Crystal; Space group; System; Method; Remark; Result
rutile-structured TiO₂; -; (111) film at -3% biaxial strain, space group Cm, the ideal rutile cell's axes a ≤ b, single domain at 0 K and fixed strain; DFT (LDA); "the same calculation in r2SCAN+rVV10 missed its lab check; functionals disagree on how polar it is; seems to include a switch that may be irreversible; the cell is polar, so this may be a frozen ferroelectric's response; undoped rutile TiO2 comes out much too soft"; "large-signal out-of-plane permittivity over ±1 MV/cm 288; out-of-plane induced polarization at 1 MV/cm (stiffer sense) 18.56 μC cm⁻²; energy stored per unit volume at a through-thickness field of 1 MV/cm of the stiffer polarity 6.62 J/cm³"
wurtzite BeO; P63mc; interstitial F; r²SCAN with HSE06 band edges; "a lower state may be missing; the host's gap may be too narrow; the carriers probably lie mostly on the host's atoms"; "(+/−) defect level above the top of the valence band 3.31 eV; (+/−) defect level below the bottom of the conduction band 6.26 eV"
pristine InP (110) facet; -; Cl atom (bonded to P of the surface) of reacted Cl2 (split into Cl (on In) and Cl (on P)), surface concentration Γ = 0.68 nm⁻²; HSE06 ΔSCF on r²SCAN+rVV10 geometries; "its lab check passed, but had no case like this; other products may be lower"; EB(Cl 2p3/2) (adsorbate-free surface E_vac = 0, calibrated to one experimental line) 204.28 eV
amorphous oxide with a metal composition of In:Ga:Zn = 3:2:1; -; "O atom (bonded to 3 In and 1 Zn; 3.95 Å from the defect) at an O vacancy holding two H (charge +2; as one H on metal and a hydroxyl; the missing O was bonded to 2 In, 1 Ga and 1 Zn; nearest metals Ga at 1.9 Å, Zn at 2.4 Å, In at 2.7 Å, In at 3.0 Å and In at 3.7 Å)"; LAK on r²SCAN geometries; "such values missed their lab check; a learned potential made the glass"; ¹⁷O quadrupolar coupling constant C_Q 1.64 MHz
diamond cubic elemental silicon; Fd-3m, cubic; interstitial C next to As at a substitutional site, charge -1, atom: As with 1 C at 1.88 Å and 3 Si at 2.33 to 2.74 Å, part of the defect; r²SCAN ΔSCF; "such values missed their lab check; one k-point can split like atoms by about 0.3 eV"; "ΔEB(As 3d) relative to As_Si (q = +1) -1.78 eV; As 3d initial-state CLS vs. As_Si (q = +1) -1.71 eV; final-state contribution to the As 3d core-level shift relative to As on the Si site in charge state +1 -0.07 eV"
an isolated pair of neutral Ga and Ge atoms; -; lowest electronic state found; scalar-relativistic r²SCAN; -; "highest occupied one-electron energy level at an internuclear separation of 2 Å -4.82 eV; highest occupied one-electron energy level at an internuclear separation of 2.2 Å -4.98 eV"
Ru; P63/mmc; free-standing 0.64 nm thick (0001) film, 3 atomic layers, with 7.9 O atoms/nm² adsorbed in an ordered layer on the top face; DFT (r2SCAN); -; DOS at EF per conductor atom 0.946 states/(eV atom)
wurtzite aluminium nitride; P6₃mc, hexagonal; Al-on-N antisite, ground-state structure at each charge state q; hybrid DFT (HSE06); not checked against measurements; "algebraically smallest eigenvalue of Pij, the elastic dipole tensor, in the 0 charge state (positive if the crystal expands) 24.0 eV; intermediate eigenvalue of the elastic dipole tensor in charge state 0 (positive for lattice expansion) 24.0 eV; P1 in the 0 charge state (elastic dipole principal values ordered P1 ≥ P2 ≥ P3, positive for dilatation of the crystal) 30.9 eV"